DFT results

Formula; System; Method; Remark; Result
amorphous HfO2 with 6.7 OH per nm²; "reaction O-H* + Hf(NMe2)4 → O-Hf(NMe2)3* + HNMe2 (Hf(NMe2)4 = tetrakis(dimethylamido)hafnium) at a full inhibitor layer of p-toluidine (bound by toluidine + OH* → C7H8N* + H2O; 4.2 per nm²), less one molecule per cell,, 1.19 nm² cell"; ωB97M-V//r2SCAN+rVV10; "not checked against measurements; one patch of a glass that a learned potential made"; ΔE_rxn (separated reactants → separated products) -0.32 eV
clean Ru(0001); "bis(ethylcyclopentadienyl)ruthenium adsorbed on a full inhibitor layer of (dimethylamino)dimethyl(3,3,3-trifluoropropyl)silane (bound by SiMe2(C2H4CF3)(NMe2) → SiC7H15NF3* + ½ H2; 1.9 per nm²), less one molecule per cell,, A = 1.57 nm² per cell"; rev-vdW-DF2//r2SCAN+rVV10; not checked against measurements; molecular ΔE_ads (negative for binding) -1.37 eV
pristine (100) surface of TiN; "MoCl5 adsorbed on a full inhibitor layer of phenylphosphonic acid (bound by PhPO3H2 → PC6H6O3* + ½ H2; 4.5 per nm²), A = 1.78 nm² per cell"; transition-state theory on rev-vdW-DF2//r2SCAN+rVV10; "not checked against measurements; each molecule is taken to wait as the bound ion; the adsorbed precursor is ionized, so this holds only at about one per cell; with estimated vibrations"; "activation energy of non-dissociative desorption at 400 °C (Arrhenius) 1.35 eV; log10 of the rate constant for non-dissociative desorption in s⁻¹ at 250 °C 3.8; log10 of the rate constant for non-dissociative desorption in s⁻¹ at 400 °C 6.8; log10 of the rate constant for non-dissociative desorption in s⁻¹ at 550 °C 8.6"
bare W(110); "reaction W(CO)6 → W(CO)5* + CO* at a full inhibitor layer of aniline (bound by aniline → C6H6N* + ½ H2; 2.7 per nm²), less one molecule per cell,, 1.48 nm² cell, gas at 10 Pa"; transition-state theory on r2SCAN+rVV10; "not checked against measurements; from a constrained structure, not a true saddle; other bonds change too; the top may be a constrained point on the way into the layer; with estimated vibrations"; log10 of the back-reaction rate constant in s⁻¹ at 250 °C -23.2
bare Cu(111); "reaction HfCl4 → HfCl3* + Cl* at a full inhibitor layer of thiophene (bound by thiophene → C4H3S* + ½ H2; 4.7 per nm²), less one molecule per cell,, 1.48 nm² cell"; r2SCAN+rVV10; "an unconfirmed saddle; the inhibitors move aside, over an unknown barrier"; "qB(reacting Cu, TS) from Bader charge analysis 0.12 e; qB(reacting Hf, TS) from Bader charge analysis 2.34 e; qB(reacting Cl, TS) from Bader charge analysis -0.61 e"
amorphous SiO2 with 4.1×10¹⁴ OH/cm²; "reaction O-H* + Ru(EtCp)2 → O-Ru(EtCp)* + EtCpH (Ru(EtCp)2 = bis(ethylcyclopentadienyl)ruthenium) at a full inhibitor layer of (dimethylamino)dimethyl(3,3,3-trifluoropropyl)silane (bound by SiMe2(C2H4CF3)(NMe2) + H* → SiC5H10F3* + C2H7N; 2.1 per nm²), 1.45 nm² slab cell, gas phase at 10 Pa"; transition-state theory on r2SCAN+rVV10; "not checked against measurements; an unconfirmed saddle; one patch of a glass that a learned potential made; the slab has a lower form; with estimated vibrations"; "kB T² d ln k/dT for the reaction from the adsorbed state at 250 °C 2.78 eV; log10 of the prefactor of the reaction from the adsorbed state in s⁻¹ at 250 °C 11.1; log10 of the rate constant from the adsorbed state in s⁻¹ at 250 °C -15.7; log10 of the back-reaction rate constant in s⁻¹ at 250 °C 6.4; log10 of the reactive sticking probability at 250 °C -27.2"
amorphous Si3N4 surface with 4.3 NH2 nm⁻² and 4.3 NH nm⁻²; "tetrakis(dimethylamido)hafnium adsorbed on a full inhibitor layer of pinacolborane (bound by HBpin + H* → BC6H12O2* + H2; 1.7 per nm²), less one molecule per cell,, A = 1.16 nm² per cell"; transition-state theory on ωB97M-V//r2SCAN+rVV10; "not checked against measurements; crowded by its periodic images; one patch of a glass that a learned potential made; the slab has a lower form; with estimated vibrations"; "activation energy of non-dissociative desorption at 250 °C (Arrhenius) 1.49 eV; log10 of the rate constant for non-dissociative desorption in s⁻¹ at 150 °C 7.0; log10 of the rate constant for non-dissociative desorption in s⁻¹ at 250 °C 10.4; log10 of the rate constant for non-dissociative desorption in s⁻¹ at 350 °C 12.7"
amorphous Al2O3 with 7.2 OH per nm²; "reaction O-[C6H12BO2]* + MoO2Cl2 → O-MoOCl2(O[C6H12BO2])* at a full inhibitor layer of pinacolborane (bound by HBpin + H* → BC6H12O2* + H2; 2.7 per nm²), less one molecule per cell,, 1.11 nm² cell"; rev-vdW-DF2//r2SCAN+rVV10; "not checked against measurements; one patch of a glass that a learned potential made; the slab has a lower form"; "ETS − E(separated reactants) 0.79 eV; Ea from the adsorbed state 1.95 eV; reaction energy to the adsorbed products, relative to the separated reactants -0.12 eV"
clean Pt(111); reaction Ru(EtCp)(NC4H4) → Ru(NC4H4)* + EtCp* (Ru(EtCp)(NC4H4) = (ethylcyclopentadienyl)(pyrrolyl)ruthenium), 1.07 nm² slab cell, gas phase at 10 Pa; transition-state theory on r2SCAN+rVV10; "this method missed its lab check on sticking probabilities; a lower, reacted state exists; crowded by its periodic images; its electronic state is in doubt; with estimated vibrations"; "log10 of the net turnover frequency in s⁻¹ at 150 °C, neglecting competing reactions 3.0; log10 of the net turnover frequency in s⁻¹ at 250 °C, neglecting competing reactions 4.1; log10 of the net turnover frequency in s⁻¹ at 350 °C, neglecting competing reactions 4.1; log10 of the net turnover frequency in s⁻¹ at 450 °C, neglecting competing reactions 4.0"
clean Mo(110); "reaction MoO2Cl2 → MoO2Cl* + Cl* at a full inhibitor layer of (dimethylamino)dimethyl(3,3,3-trifluoropropyl)silane (bound by SiMe2(C2H4CF3)(NMe2) → SiC7H15NF3* + ½ H2; 2.0 per nm²), A = 1.54 nm² per cell"; rev-vdW-DF2//r2SCAN+rVV10; "not checked against measurements; other bonds change too; the inhibitors move aside, over an unknown barrier"; reaction energy to the adsorbed products, relative to the separated reactants -4.55 eV